First-principles data

Task: estimate the RPBE + Boltzmann transport with electron-phonon scattering result for RuAl₂ in I4/mmm, tetragonal (remark: the same calculation in r2SCAN missed its lab check on Hall coefficients for a constant mean free path; it has a gap, or nearly one, in some functional, so may be no metal).
Answer: ordinary weak-field Hall coefficient at 295 K (negative if electron-like) (field along a) 367 ×10⁻¹⁰ m³/C, ordinary weak-field Hall coefficient at 295 K (negative if electron-like) (field along c) 312 ×10⁻¹⁰ m³/C, ordinary weak-field Hall coefficient at 295 K (negative if electron-like) (averaged over directions) 349 ×10⁻¹⁰ m³/C and phonon-limited Hall mobility at 295 K (from the means over directions) 770 cm²/(V s)

Q: What does rev-vdW-DF2 give for AlH(CH₃)₂F* + RhF₅* -> Rh(CH₃)F₅* + AlH(CH₃)F* on Al/Rh-terminated RhAl (110) (remark: this method puts whole depositions too far uphill; a pose with a barely broken bond is lower)?
A: The reaction energy (each species adsorbed separately) is 0.70 eV.

Q: What does r2SCAN+rVV10 give for Li-Si co-doped wurtzite AlN with 12.5% Li and 25% Si on the cation sites (fully relaxed Al₃₀Si₁₂Li₆N₄₈ supercell, one special quasi-random structure) (remark: this method missed its lab check)?
A: The electromechanical coupling kt² is 6.7 %.

Task: estimate the r2SCAN + T-matrix and Boltzmann transport result for a chlorine interstitial defect in cubic diamond (carbon) (charge state +1, free-carrier scattering neglected) (remark: this method missed its lab check on dopants that give free carriers).
Answer: lattice thermal conductivity at 300 K (1e17 defects/cm³) 2320 W/(m K), lattice thermal conductivity at 300 K (1e18 defects/cm³) 2140 W/(m K), lattice thermal conductivity at 300 K (1e19 defects/cm³) 1370 W/(m K) and lattice thermal conductivity at 300 K (1e20 defects/cm³) 458 W/(m K)

Task: estimate the ωB97M-V/C-PCM//B3LYP-D4 result for the cleavage of the Si–H bond in the Si(GeH₃)(SiH₃)(OH)–H cluster model of SiGe by OH⁻ in aqueous solution (associative pathway, 3 additional explicit waters, etchant concentration 1 mol/L) (remark: this method missed its lab check).
Answer: Gibbs energy of the reactant complex relative to the separated reactants (25 °C) -17.3 kJ/mol, Gibbs energy of the first transition state relative to the separated reactants (Si-O forms and H transfer, 25 °C) 30.4 kJ/mol, Gibbs energy of the intermediate relative to the separated reactants (adduct, 25 °C) -9.3 kJ/mol, Gibbs energy of the second transition state relative to the separated reactants (Si-H breaks and 2 H transfers, 25 °C) 27.4 kJ/mol and Gibbs energy of the product complex relative to the separated reactants (25 °C) -92.6 kJ/mol

Q: What does r2SCAN with a full core hole give for an O atom (of a hydroxyl; neighbours Zn at 1.92 Å (which has 4 O), Zn at 1.99 Å (5 O); H at 0.964 Å; 0.96 Å from the defect) at interstitial H (charge +1; as a hydroxyl; nearest metals Zn at 2.4 Å, Zn at 2.5 Å, Zn at 2.7 Å, Ga at 3.1 Å and Ga at 3.1 Å) in amorphous In-Ga-Zn-O (In:Ga:Zn = 1:2:1) (smeared by 1 eV, energy axis anchored to the peak position measured for ZnO) (remark: such values missed their lab check; a learned potential made the glass)?
A: The onset of the O K-edge absorption (where the cross-section reaches 0.25 Mb) is 533.10 eV, the centroid of the O K-edge absorption (over 528 to 548 eV) is 539.17 eV, the peak energy of the O K-edge absorption (1st of 2 peaks) is 535.7 eV and the peak energy of the O K-edge absorption (2nd of 2 peaks) is 539.2 eV.

Task: estimate the r2SCAN with semicore states result for an O atom (bonded to 1 In and 2 Ga at 1.82 to 2.10 Å) in low-density amorphous InGaZnO₄ (5.53 g/cm³) (quenched sample no. 8, free of defects) (remark: such values missed their lab check; a learned potential made the glass).
Answer: quadrupole coupling C_Q of ¹⁷O 5.55 MHz

Task: estimate the dielectric-dependent range-separated hybrid r2SCAN result for Mo_Pt in free-standing monolayer 1T-PtSe₂ (remark: such values missed their lab check).
Answer: transition level above valence band (+1/0) 0.74 eV, transition level below conduction band (+1/0) 1.74 eV, transition level relative to the vacuum level (+1/0) -5.70 eV, transition level above valence band (0/-1) 1.54 eV, transition level below conduction band (0/-1) 0.93 eV and transition level relative to the vacuum level (0/-1) -4.90 eV